* bare W(110), reaction Mo(NMe2)4 → C8H23MoN4* + H* (by C-H scission; Mo(NMe2)4 = tetrakis(dimethylamido)molybdenum) at a full inhibitor layer of aniline (bound by aniline → C6H6N* + ½ H2; 2.7 per nm²), less one molecule per cell,, 1.48 nm² cell: r²SCAN+rVV10 (remark: not checked against measurements; an unconfirmed saddle; its electronic state is in doubt) activation barrier from the adsorbed state 0.58 eV
* TiN(100) (clean surface), reaction MoCl5 → MoCl4* + Cl* at a full inhibitor layer of isopropanol (bound by iPrOH → C3H7O* + ½ H2; 5.0 per nm²), 1.78 nm² cell: rev-vdW-DF2//r²SCAN+rVV10 (remark: not checked against measurements; from a constrained structure, not a true saddle; the adsorbed precursor is ionized, so this holds only at about one per cell) activation barrier from the adsorbed state 0.50 eV